First-principles data

[r2SCAN] MoP in P-6m2, dissolved Zr, rich limits set by the pure elements or spontaneous vacancies, ignoring other compounds (remark: this method missed its lab check; this route is in doubt): equilibrium activation energy of diffusion by Mo vacancies, from its most stable site (Mo-rich) = 6.28 eV, equilibrium activation energy of diffusion by Mo vacancies, from its most stable site (P-rich) = 4.87 eV
[r2SCAN] MoN (molybdenum mononitride) in Pnma, Nb impurity, rich limits set by the pure elements or spontaneous vacancies, ignoring other compounds (remark: this method missed its lab check; the perfect host can distort, which makes this less sure; this route is in doubt): equilibrium activation energy of diffusion by Mo vacancies, from its most stable site (Mo-rich) = 3.69 eV, equilibrium activation energy of diffusion by Mo vacancies, from its most stable site (N-rich) = 2.67 eV
[optB86b-vdW on r2SCAN geometries] Al1 Mo3 in Pm-3n, W impurity, rich limits set by the pure elements or spontaneous vacancies, ignoring other compounds (remark: the same calculation in r2SCAN missed its lab check): equilibrium activation energy of diffusion by Mo vacancies, from its most stable site (Mo-rich) = 6.57 eV, equilibrium activation energy of diffusion by Mo vacancies, from its most stable site (Al-rich) = 6.26 eV
[PBEsol on r2SCAN geometries] Mo2C (molybdenum hemicarbide) in Pbcn, Cr impurity, rich limits set by the pure elements or spontaneous vacancies, ignoring other compounds (remark: the same calculation in r2SCAN missed its lab check): equilibrium activation energy of diffusion by Mo vacancies, from its most stable site (Mo-rich) = 5.59 eV, equilibrium activation energy of diffusion by Mo vacancies, from its most stable site (C-rich) = 5.29 eV